Computed values

With PBE, we obtain for Zn₃Be₂O₅ (space group P2₁) a shear modulus of 71 GPa and a Young modulus of 185 GPa.